near-interface N dangling bond with two Si back bonds for Si3N4 on polar-oriented GaN, 3.4 Å from the N-face GaN (000-1) interface (interface 2) into the amorphous Si3N4 by DFT-HSE06 (remark: one site in one model; the defect moves or rebonds away from this site) → net spin moment (charge state +1) 0.00 μB, length of the N atom's shortest bond, to N (charge state +1) 1.527 Å, intrinsic atomic orbital (IAO) charge of the N atom (charge state +1) -0.70 e